Calculated properties

[HSE06 hybrid DFT] orthorhombic VSiO4 (space group Cmcm, no. 63): theoretical bandgap = 3.49 eV
[r2SCANh] rhombohedral TiGeO3 (space group R-3, no. 148): theoretical bandgap = 1.90 eV
[r2SCANh] tetragonal RbHg2GaO4 (space group P42/n, no. 86): theoretical bandgap = 3.16 eV
[HSE06 hybrid DFT] Sb8O8BrCl3F4 (space group Pm): theoretical bandgap = 2.91 eV
[DD-r2SCANH with spin-orbit coupling] rhombohedral Zn2InPSe2 (space group R3m, no. 160): theoretical bandgap = 2.06 eV
[HSE06 hybrid DFT] trigonal ordered AgBe3Ga0.5Al0.5O5 (space group P-3m1, no. 164): theoretical bandgap = 3.45 eV
[r2SCANh] RbMn4O8 (space group Cm): theoretical bandgap = 1.67 eV
[HSE06 hybrid DFT] PtGa2V2Te7 (space group P3m1): theoretical bandgap = 0.00 eV
[r2SCAN meta-GGA] Mg8Ti3TaCO7N4 (space group P63mc): theoretical bandgap = 0.00 eV
[HSE06 hybrid DFT] Rb2Te2 (space group Pbam): theoretical bandgap = 1.16 eV
[HSE06+D3] tetragonal KLi2TaTe4 (space group I-42m, no. 121): theoretical bandgap = 1.61 eV
[HSE06 hybrid DFT] tetragonal AuBS2 (space group I-42d, no. 122): theoretical bandgap = 2.50 eV